{"formula": "tetragonal VCo2Ni", "sg": "P4/mmm", "xc": "r2SCAN", "volume per atom [Å^3/atom]": 10.9}
{"formula": "orthorhombic V5Mo6Mn", "sg": "Immm", "xc": "r2SCAN", "volume per atom [Å^3/atom]": 14.1}